bare (110)-oriented tungsten surface, C atom (bonded to 3 C, and to W of the surface) of intact adsorbed benzaldehyde, at a coverage of 0.88/nm² by PBEsol ΔSCF on r2SCAN+rVV10 geometries (remark: not checked against measurements) -> core-level C 1s binding-energy shift (relative to C bonded to 3 C in gaseous benzaldehyde, after adding the adsorbate-free surface's work function) -1.30 eV
gaseous Cu(acac), name: (acetylacetonato)copper by binary-encounter-Bethe (BEB) theory on G0W0 levels//ωB97X-D3(BJ) (remark: not checked against measurements) -> total electron-impact ionization cross section at 10 eV 0.378 Å², total electron-impact ionization cross section at 12 eV 1.12 Å², total electron-impact ionization cross section at 15 eV 2.75 Å², total electron-impact ionization cross section at 20 eV 6.64 Å², total electron-impact ionization cross section at 30 eV 12.5 Å², total electron-impact ionization cross section at 50 eV 17.9 Å²
cubic AlGa3P4 in P-43m, Cr_Ga, ordered alloy by DD-RSH-CAM (remark: this method missed its lab check on levels) -> photoluminescence linewidth at 300 K for recombination of a conduction-band electron with the defect in charge state 0 0.27 eV
unsupported 6-cation-layer Hf0.5Zr0.5O2 (001) slab cleaved from the antipolar Pbca phase, hkl referred to a 10.0×5.2×5.1 Å cell, Hf/Zr alternating planes, clean surfaces, 2 Gd substituting Hf and 1 O vacancy per 53 Å², dopants in cation layer 2 by r2SCAN+rVV10 (remark: not checked against measurements; includes a lasting rearrangement of the host; the k-mesh can miss a band edge; 4f levels left out) -> vacuum level on the side nearer the dopants minus the valence band edge energy 7.85 eV, energy from the valence band maximum to the vacuum level at the far face 6.73 eV, electron affinity of the surface near the dopants 4.23 eV, electron affinity of the far surface 3.10 eV, calculated energy gap (counting any surface states) 3.63 eV
bare (111)-oriented palladium surface, O atom (bonded to Ru) of intact adsorbed RuO4, at a coverage of 0.95/nm² by r2SCAN+rVV10 -> bond length d(O-Ru) 1.69 Å, vertical distance above the highest heavy atom of the adsorbate-free surface 4.4 Å
amorphous Al2O3 bearing 7.2 fluorine atoms per square nanometer, F atom (bonded to C; one of 2 alike) of intact adsorbed CF2, at a coverage of 0.90/nm² by r2SCAN+rVV10 (remark: one small patch, and a learned potential made the glass; the surface is metastable, as it has a lower form; at best metastable, as a reacted form is lower) -> bond length d(F-C) 1.28 Å, vertical distance above the highest heavy atom of the adsorbate-free surface 0.7 Å
amorphous Ga2O3, Ga atom (with a share of the trapped electrons; neighbours O at 1.85, 1.93 and 1.99 Å; nearest metal Ga at 2.47 Å; 1.46 Å from the defect) at an O vacancy with one H 2.4 Å away (charge -1; as H on metal; the missing O was bonded to 4 Ga; the metals nearest to the vacant site are Ga at 1.2 Å, Ga at 1.5 Å, Ga at 3.2 Å, Ga at 3.4 Å and Ga at 3.4 Å) by LAK ΔSCF on r2SCAN geometries (remark: not checked against measurements; a learned potential made the glass; metals trap two of the electrons; without the cell's charged background, about 0.2 eV higher per unit of positive charge) -> ΔE_B(Ga 2p) with respect to the pristine-film Ga average -0.14 eV
gaseous Si5H12, name: neopentasilane by binary-encounter-Bethe (BEB) theory on G0W0 levels//ωB97X-D3(BJ) (remark: not checked against measurements) -> incident electron energy at maximum ionization cross section 56 eV
N2O(ad) → NO(ad) + N(ad) on EtCp/Mo(110) (EtCp precoverage 2.3 × 10¹⁴ cm⁻²), 1.75 nm² surface supercell by harmonic transition-state theory on r2SCAN+rVV10//rev-vdW-DF2 (remark: the same calculation in rev-vdW-DF2 missed its lab check on clean surfaces' barriers) -> log10 of the reverse rate constant in s⁻¹ at 300 °C, per site at unit coverages -7.9, log10 of the reactive sticking coefficient at 300 °C, neglecting site blocking by the layer 0.0
amorphous Ga-Zn mixed oxide with a molar Ga-to-Zn ratio of 5:1, O atom (bonded to 3 Ga at 1.88 to 2.00 Å), sample 8, generated by quenching, no defect introduced by r2SCAN with semicore states (remark: such values missed their lab check; a learned potential made the glass) -> ¹⁷O QCC (C_Q) 4.89 MHz
monoclinic HfO2 in P2_1/c, (Sn_Hf–N_O) defect complex, most stable configuration of each charge state by DD-r2SCAN (remark: the supercell may bias an open shell's anisotropy; not checked against measurements) -> dE_f/dε_∥ ((001) biaxial strain, tension positive, charge state +2, E_F = E_VBM) -4 meV/%, ∂E_form/∂ε for [100] uniaxial loading with free lateral relaxation, tensile strain positive, charge +2, Fermi energy at the VBM 34 meV/%
splitting of the Si–N linkage of Si(NHSiH3)2(NH2)-NH2 (a molecular model of silicon nitride) by a pair of HF molecules in aqueous media, 1 M pre-complexed etchant, +3 explicit H2O, associative route by PBE0-D3(BJ)/SMD//B3LYP-D4 (remark: this method missed its lab check) -> ΔG of the product complex vs. separated reactants (25 °C) -100.4 kJ/mol
CuAu-type GaInAs2, (Zn_Ga–Si_In) defect complex, In and Ga in alternate (001) planes (the real alloy is mostly random), charge 0, atom: As with 1 Si at 2.39 Å, 1 Ga at 2.52 Å, 1 Zn at 2.54 Å and 1 In at 2.65 Å, 2.4 Å from the defect by r2SCAN ΔSCF (remark: such values missed their lab check; one k-point can split like atoms by about 0.3 eV) -> As 3d XPS chemical shift relative to the defect-free host 0.18 eV, initial-state component of the arsenic 3d XPS chemical shift, referenced to the defect-free host 0.14 eV, screening contribution to the As 3d binding-energy shift with respect to the pristine crystal 0.04 eV
ZrO2 (polar orthorhombic, No. 29) doped with La and Nb on 6.25% and 6.25% of the cation sites respectively, (001) film, 0% biaxial strain, Zr28La2Nb2O64 SQS cell, homogeneous polarization switching with polar and spacer layers interchanged by HSE06 on r2SCAN+rVV10 geometries -> calculated energy gap (at the transition state) 4.84 eV
bixbyite In2O3(001) capped with amorphous Al2O3, Al atom (bonded to 5 O at 1.74 to 2.03 Å; 3.8 Å from the defect's centre; 1.4 Å into the amorphous Al2O3 from the interface) at an O vacancy with 2 N in place of 2 O beside it (charge +4; 0.9 Å into the amorphous Al2O3 from the interface) in a stack by PBEsol ΔSCF on HSE06 geometries (remark: atoms' shifts narrowly missed their lab check; one small model of the interface; includes a wider rearrangement of the stack; atoms move off their sites; the frozen core made Al's shifts 12% off in test molecules) -> Al 2p core-electron binding energy shift (ΔCEBE), zeroed at the interior average of the amorphous Al2O3 film without the defect 0.09 eV, initial-state part of ΔE_B(Al 2p) w.r.t. the mean E_B of interior sites in amorphous Al2O3 with the defect absent 0.22 eV, screening contribution to the Al 2p binding-energy shift with respect to the average inside the a-Al2O3 without the defect -0.13 eV
AlN(10-10), clean surface, gain peak (mostly the rock of CH3 bonded to N; the 2nd highest in wavenumber of 3 such) in the infrared difference spectrum (after less before, reacting groups only, field normal to the surface, 20 cm-1 line width) of the step Hf(NMe2)4 → Hf(NMe2)3* + NMe2*, 0.9 nm² supercell by r2SCAN+rVV10 (remark: the product may have lower forms) -> vibrational frequency in the harmonic approximation 1223 1/cm
amorphous In-Ga mixed oxide with a molar In-to-Ga ratio of 2:1, Ga atom (bonded to 4 O; to 5 O without the defect; 2.43 Å from the defect) at interstitial H (charge -1; as a hydroxyl; nearest metals Ga at 2.4 Å, In at 2.5 Å, In at 2.6 Å, In at 2.6 Å and In at 2.9 Å) by DFT-r2SCAN (remark: such values missed their lab check; a learned potential made the glass; it may ionize in a larger cell; metals trap two of the electrons, and in HSE06 such forms are almost never as stable as charge +1) -> quadrupole interaction constant C_Q of the ⁷¹Ga nucleus -22.7 MHz, η_Q 0.39
aqueous conversion of [Sn(C2H3O2)2(H2O)2] (distorted seesaw, singlet, ligand bound by 2 carboxyl O) to [Sn(C2H3O2)2(H2O)] (seesaw, singlet, ligand bound by 3 carboxyl O), balanced by liquid water; ligand, in any protonation state: acetate by ωB97M-V/SMD//B3LYP-D4 with no outer waters (remark: not checked against measurements) -> standard Gibbs energy change at 25 °C -11.0 kJ/mol
alpha-quartz GeO2, (Si_Ge–Al_Ge) defect complex, charge -1, C1 symmetry, local vibrational mode: the 4th highest of 11, shared by the defect's Al and Si, in a phonon gap by DFT-r2SCAN (remark: its lab check passed, but had no case like this) -> vibrational frequency in the harmonic approximation 713 1/cm, ω_harm (defect ²⁸Si → ³⁰Si) 707 1/cm, harmonic frequency ω with an O atom 1.59 Å away from the defect's Si labeled as ¹⁸O instead of ¹⁶O 704 1/cm
Ca/Zr co-substituted wurtzite GaN with cation-site fractions of 16.7% Ca and 16.7% Zr, (0001) film, -2% biaxial strain, one Ga32Ca8Zr8N48 SQS by r2SCAN+rVV10 -> volume per cation 25.28 Å3, c-to-a ratio 1.642, average internal parameter u 0.3772, in-plane film stress, averaged over the two in-plane directions (tensile > 0) -5.2 GPa
Ru(0001), with a quarter layer of O in hcp hollows (2×2), band of the rock of CH3 bonded to N (mixed with the antisymmetric N-C stretch of CH3 bonded to N; the 3rd highest in wavenumber of 3 such; 2 modes per cell) at the reacting site after the step SiMe3(NMe2) → SiMe3* + NMe2*, 1.0 nm² cell by rev-vdW-DF2 (remark: not checked against measurements; the product may have lower forms) -> out-of-plane IR intensity per cell 0.2 km/mol
amorphous In-Zn mixed oxide with a molar In-to-Zn ratio of 1:3, In atom (with a share of the trapped electrons; neighbours O at 2.16, 2.21, 2.25 and 2.45 Å; nearest metal In at 2.89 Å; 2.93 Å from the defect) at interstitial H (charge -1; as a hydroxyl; nearest metals Zn at 2.4 Å, Zn at 2.9 Å, In at 2.9 Å, Zn at 2.9 Å and In at 3.0 Å) by DFT-r2SCAN (remark: such values missed their lab check, which had only other elements; a learned potential made the glass; it may ionize in a larger cell; metals trap two of the electrons, and in HSE06 such forms are almost never as stable as charge +1; includes a lasting rearrangement of the glass; the sign means little, as η is near 1) -> ¹¹⁵In nuclear quadrupole coupling constant (C_Q) -133 MHz, η_Q 0.88
Mo at the Cu(111)/TaN(0001) coincidence interface with Ta-terminated WC-type TaN, areal solute density 1/0.66 nm⁻², commensurate 4:3 surface cells, θ = 30°, ε(TaN) = -0.6%, -0.6% by DFT-r2SCAN (remark: this method missed its lab check; an idealized interface, with no sites tried inside the TaN; the host has moments that may be an artifact; the conductor would break within itself first) -> ΔW_sep per solute atom (Rice-Wang), solute on the Cu fracture surface, negative for embrittlement 1.14 eV, solute-induced change in work of separation, with the solute on the Cu side after fracture 0.27 J m⁻²
Cu-for-Mo substitution at the commensurate tetragonal MoSi2(110)/β-Si3N4(0001) interface, solute on an Mo site, 1.1 Å from the interface, 0.53 nm²/solute, 3:1 matched surface cells, rotated 29.9°, Si3N4 strained by 3.1%/2.8% by DFT-r2SCAN (remark: not checked against measurements; an idealized interface, with no sites tried inside the Si3N4) -> solute binding energy relative to a substitutional site in bulk MoSi2, negative if bound -3.50 eV
single Co adatom at a type-A step edge (square microfacet) of Ag(111) by DFT-PBEsol -> step attachment energy at the ascending step edge, relative to the terrace (negative if bound to the step) -0.766 eV
amorphous In-Zn mixed oxide with a molar In-to-Zn ratio of 5:1, O atom (neighbours Zn at 2.00 Å (which has 5 O), Zn at 2.02 Å (4 O), Zn at 2.16 Å (5 O), In at 2.18 Å (5 O); 2.75 Å from the defect) at an O vacancy (charge 0; the missing O was bonded to 3 In; nearest metals In at 1.8 Å, In at 1.9 Å, In at 2.2 Å, Zn at 3.4 Å and Zn at 3.5 Å) by r2SCAN with a full core hole (remark: such values missed their lab check; a learned potential made the glass; it may ionize in a larger cell; includes a lasting rearrangement of the glass) -> O K-edge onset energy relative to that of the same atom in the defect-free cell -0.53 eV, O K-edge absorption centroid shift relative to the same atom without the defect 0.04 eV
gaseous Cu(acac)(OH2), name: (acetylacetonato)(aqua)copper by binary-encounter-Bethe (BEB) theory on G0W0 levels//ωB97X-D3(BJ) (remark: not checked against measurements) -> total electron-impact ionization cross section at 8 eV 0.0390 Å², total electron-impact ionization cross section at 10 eV 0.600 Å², total electron-impact ionization cross section at 12 eV 1.47 Å², total electron-impact ionization cross section at 15 eV 3.38 Å², total electron-impact ionization cross section at 20 eV 7.80 Å², total electron-impact ionization cross section at 30 eV 14.6 Å²
Ge, Pd_Ge, total magnetic moment 1 μB for q = +1 and 0 μB for q = 0 by HISS (remark: the spin is unsure; such barriers missed their lab check, and real ones can be far lower) -> Marcus barrier for electron capture in charge state +1 1.35 eV, classical hole trapping barrier from configuration-coordinate potential energy curves, defect charge 0 before capture 0.00 eV, hole capture barrier from Marcus theory (initial charge state 0) 0.00 eV
gaseous InMe3(SMe2), name: (dimethyl sulfide)trimethylindium by binary-encounter-Bethe (BEB) theory on Hartree-Fock orbitals with an ωB97M-V threshold (remark: this method missed its lab check) -> peak electron-impact TICS 22.9 Å²
GaN, (Be_i–Ca_Ga) defect complex, charge +1, C1 but nearly Cs symmetry, local vibrational mode: the 3rd highest of 9 found about its light atoms, mostly of atoms other than the defect's Be by PBEsol at r2SCAN's lattice (remark: further local modes may be missing; may lie within the host's longitudinal optical band) -> vibrational frequency in the harmonic approximation 731 1/cm
4H-SiC in P6_3mc, (Vac_C–S_C) defect complex, 4H polytype, charge +1, spin 1/2, on the hexagonal site of C and the quasi-cubic site of C, about Cs symmetry, nucleus: Si with 4 C at 1.88 to 1.91 Å, 3.1 Å from the atom with the most spin, mean of 2 alike by DD-PBE0 on HSE06 geometries -> atomic spin population (Voronoi partitioning) 0.006 electrons
α-cristobalite SiO2(101) surface with 4.9 single silanol groups per nm², band of the antisymmetric C-H stretch of CH3 bonded to C (2 modes per cell) at the reacting site before the step O-Ru(EtCp)* + N2H4 → O-Ru(NHNH2)* + EtCpH (earlier: Ru(EtCp)(dmpd) binds at O-H and loses dmpd as Hdmpd; dmpd = 2,4-dimethylpentadienyl), 1.6 nm² supercell by rev-vdW-DF2 (remark: not checked against measurements) -> out-of-plane IR intensity per cell 15 km/mol